Calculations on Se at the C position in MAX-phase Nb2GaC (substitution level 1/8) with HISS yield a density of states N(E) averaged over approximately EF ± 0.4 eV of 0.372 states/eV per atom. Calculations on hexagonal BaSi2 (barium silicide) (P6/mmm, no. 191) with GGA-PBEsol yield a density of states N(E) averaged over approximately EF ± 0.4 eV of 0.525 states/eV per atom. Calculations on a neutral interstitial H atom in hexagonal Mg-Y-Zr compound Mg6Y2Zr (P6/mmm, no. 191) (cell size N_atoms = 27) with HSE yield a density of states N(E) averaged over approximately EF ± 0.4 eV of 0.625 states/eV per atom. Calculations on a neutral vacancy on the Ir sublattice (next to 10 Ir and 2 V) in cubic V-Ir compound VIr7 (Fm-3m, no. 225) (cell size N_atoms = 32) with HISS yield a density of states N(E) averaged over approximately EF ± 0.4 eV of 0.601 states/eV per atom. With HSEsol, we obtain for neutral Ir on the Mg site in tetragonal Mg-Nb-Ir compound MgNb2Ir3 (P4/mmm, no. 123) (cell size N_atoms = 24) a density of states N(E) averaged over approximately EF ± 0.4 eV of 0.725 states/eV per atom. Calculations on a neutral vacancy on the C sublattice (4-fold site) in rhombohedral WSiC2 (R3m, no. 160) (cell size N_atoms = 28) with rev-vdW-DF2 yield a density of states N(E) averaged over approximately EF ± 0.4 eV of 0.396 states/eV per atom. Calculations on Zn at the Sn position in cubic Rh-Sn compound Rh3Sn (Pm-3m, no. 221) (doped with 25% zinc) with r2SCAN+SOC yield a density of states N(E) averaged over approximately EF ± 0.4 eV of 1.032 states/eV per atom. Calculations on Zn substituting for Al (next to 6 Al, 3 Cu and 3 Ti) in Ti2CuAl (P3m1) (1 in 8) with r²SCAN yield a density of states N(E) averaged over approximately EF ± 0.4 eV of 0.830 states/eV per atom.